{"formula": "Ba-Ir-Rh-Cu compound BaIrRhCu", "sg": "R3m", "xc": "DFT-r2SCAN", "min. optical phonon freq. at Γ (imag. as negative) [1/cm]": 45.72}
{"formula": "Na6OTe2", "sg": "P-3m1", "xc": "MACE-MPA-0 (machine-learned potential)", "min. optical phonon freq. at Γ (imag. as negative) [1/cm]": 36.40}
{"formula": "Ta-Mo compound Ta5Mo2", "sg": "I4/mmm", "xc": "EAM (force field)", "min. optical phonon freq. at Γ (imag. as negative) [1/cm]": 68.18}
{"formula": "calcium platinum gallium silicide CaPt2GaSi", "sg": "P4/nmm", "xc": "DFT-PBEsol", "min. optical phonon freq. at Γ (imag. as negative) [1/cm]": 55.12}
{"formula": "Ta-Pd compound TaPd", "sg": "P4/mmm", "xc": "SevenNet-0 (machine-learned potential)", "min. optical phonon freq. at Γ (imag. as negative) [1/cm]": 89.32}
{"formula": "K6AsBi", "sg": "P-6m2", "xc": "PET-OMat-S (machine-learned potential)", "min. optical phonon freq. at Γ (imag. as negative) [1/cm]": 34.18}
{"formula": "Y-Ru-Rh compound Y6RuRh5", "sg": "Cmmm", "xc": "DFT-PBEsol", "min. optical phonon freq. at Γ (imag. as negative) [1/cm]": 88.18}
{"formula": "CaLaAsSe", "sg": "R3m", "xc": "DFT-PBEsol", "min. optical phonon freq. at Γ (imag. as negative) [1/cm]": 108.1}